Simulation summary

## bare Co(0001), reaction CoCp(CO)2 → Co(C5H5)(CO)* + CO* (CoCp(CO)2 = dicarbonyl(cyclopentadienyl)cobalt) at a full inhibitor layer of acetylacetone (enol) (bound by Hacac → C5H7O2* + ½ H2; 2.7 per nm²), less one molecule per cell,, 1.47 nm² cell, gas at 10 Pa
transition-state theory on r2SCAN+rVV10 results
remark: not checked against measurements; a structure isn't fully relaxed; from a constrained structure, not a true saddle; the product can fall back, so it assumes a further step that takes 1 s; with estimated vibrations
log10(net TOF / s⁻¹) at 150 °C, without competing reactions: -0.7
log10(net TOF / s⁻¹) at 250 °C, without competing reactions: -0.5
log10(net TOF / s⁻¹) at 350 °C, without competing reactions: -0.4

## clean (0001) surface of ruthenium, reaction [C4H9N]H* + Ru(EtCp)2 → [C4H9N]Ru(EtCp)* + EtCpH (Ru(EtCp)2 = bis(ethylcyclopentadienyl)ruthenium) at a full inhibitor layer of butylamine (bound by BuNH2 → C4H10N* + ½ H2; 2.5 per nm²), 10 Pa gas pressure, 1.57 nm² cell
transition-state theory on r2SCAN+rVV10 results
remark: not checked against measurements; an unconfirmed saddle; the separated products may be too high; with estimated vibrations
log10(net TOF / s⁻¹) at 150 °C, without competing reactions: -23.5
log10(net TOF / s⁻¹) at 250 °C, without competing reactions: -18.9
log10(net TOF / s⁻¹) at 350 °C, without competing reactions: -16.1